DFT results

Task: estimate the r²SCAN result for ZnAu6Ba2Si [Fm-3m].
Answer: cell volume per atom 24.4 Å³ per atom